Task: estimate the HSE06+D3 result for WMo2Se2S12 (space group P312).
Answer: theoretical energy gap 2.3 eV

Q: What does r2SCAN+rVV10 give for AsGa₂LiS₂ (space group I4̄m2, no. 119)?
A: The theoretical energy gap is 1.5 eV.

Task: estimate the HSE06 result for FMgSbSr (space group R3̄m, no. 166).
Answer: theoretical energy gap 2.0 eV

Task: estimate the HSEsol result for Cs15AgPd8I16Cl32 (space group Imm2).
Answer: theoretical energy gap 2.0 eV